Calculated properties

According to PET-MAD-S 1.6 (machine-learned potential), Hg replacing Zn (next to 2 Se and 2 Te) in orthorhombic ordered ZnS0.25Se0.5Te0.25 (space group Amm2) (site fraction 1/16) has a substitution energy of 1.48 eV.
At the HSE06 level, Cd substituting for In (site 5 of 6) in Au5In6Sb4 (space group P1) (1 in 12) (remark: doubtful: it includes the strain energy of another functional's geometry) shows a substitution energy of -0.07 eV.
According to HSE06+D3(BJ), Te replacing Br (site 1 of 3) in orthorhombic ZrIBr2 (space group Amm2) (site fraction 1/16) (remark: doubtful: it includes the strain energy of another functional's geometry) has a substitution energy of 1.42 eV.
According to MS0, Pb replacing Cu in monoclinic HgCu2SiS2Te2 (space group C2) (site fraction 1/8) (remark: doubtful: it includes the strain energy of another functional's geometry) has a substitution energy of 1.00 eV.
At the HSE06 level, Ge replacing Al (next to 2 Al) in triclinic Al3CuY3 (space group P-1) (site fraction 1/12) shows a substitution energy of -1.26 eV.
According to PBEsol, Na replacing vanadium in α-VSr2O4 (site fraction 1/5) (remark: doubtful) has a substitution energy of 3.26 eV.
At the r²SCAN level, Ge substituting for Ag in AgNCO (space group P21/m) (1 in 8) (remark: doubtful: it includes the strain energy of another functional's geometry) shows a substitution energy of 1.37 eV.
At the HSE06 level, Sb replacing W in epsilon-Fe2N-type ditungsten carbide (site fraction 1/18) shows a substitution energy of 4.20 eV.
According to PBEsol, P replacing S (5-fold site) in monoclinic MgLiCsS2 (space group C2/m) (site fraction 1/12) has a substitution energy of 3.29 eV.
At the PET-MAD-S 1.6 (machine-learned potential) level, C replacing P (next to 4 Nb, 4 P and 1 Ta) in tetragonal ordered Ta0.5Nb0.5SiP (space group P4mm) (site fraction 1/16) shows a substitution energy of 3.18 eV.
According to HSE06, Sn replacing Mg in rhombohedral AlAu4Sc2Mg (space group R-3m) (site fraction 1/4) (remark: doubtful: it includes the strain energy of another functional's geometry) has a substitution energy of 0.42 eV.
According to N12, Lu substituting for Hf (site 2 of 2) in Hf3N4 (space group C2/m) (1 in 12) (remark: doubtful: it includes the strain energy of another functional's geometry) has a substitution energy of 2.09 eV.